DFT results

polar Pca2₁ phase of HfO2 with 6.25 cat.% La and 6.25 cat.% V, stress-free, one quasi-random Hf28La2V2O64 cell
functional: r2SCAN+rVV10
effective coordination number of lanthanum: 6.8
mean bond distance of La to its bonded neighbours: 2.374 angstrom
effective coordination number of hafnium: 6.5
mean bond distance of Hf to its bonded neighbours: 2.125 angstrom
effective coordination number of vanadium: 4.4
mean bond distance of V to its bonded neighbours: 1.819 angstrom

rutile TiO2 with 1 La for Ti and 1 Cl for O in 16 formula units, lowest arrangement found, stress-free, space group Cm
functional: r2SCAN+rVV10
remark: not checked against measurements; the rutile cell can't hold a distortion that may lower it; its symmetry isn't settled
La effective coordination number: 5.8
largest deviation of La from its ideal lattice site: 0.30 angstrom
largest deviation of O from its ideal lattice site: 0.47 angstrom
largest deviation of Cl from its ideal lattice site: 0.15 angstrom

polar orthorhombic (Pca21) HfO2 with La on 12.5% of the cation sites and compensating vacancies on 3.12% of the O sites, with the dopants filling adjacent cation planes in turn, normal to the polar phase's b axis, stress-free, Hf28La4O62 cell
functional: r2SCAN+rVV10
effective coordination number of lanthanum: 6.8
mean bond distance of La to its bonded neighbours: 2.392 angstrom
effective coordination number of hafnium: 6.5
mean bond distance of Hf to its bonded neighbours: 2.130 angstrom
effective coordination number of oxygen: 3.3
mean bond distance of O to its bonded neighbours: 2.143 angstrom

HfO2:La,Y (Pbcn, cation fractions 3.12% La and 3.12% Y, compensating V_O on 1.56% of O sites), stress-free, one quasi-random Hf30LaYO63 cell
functional: r2SCAN+rVV10
effective coordination number of lanthanum: 5.5
mean bond distance of La to its bonded neighbours: 2.375 angstrom
effective coordination number of hafnium: 5.7
mean bond distance of Hf to its bonded neighbours: 2.078 angstrom
effective coordination number of yttrium: 5.8
mean bond distance of Y to its bonded neighbours: 2.235 angstrom